First-principles data

compound	symmetry	functional	computed Eg^dir [eV]	computed band gap in the presence of spin-orbit coupling [eV]
orthorhombic Gd(CN2)F	Cmcm	DFT-HSE06	4.03	3.98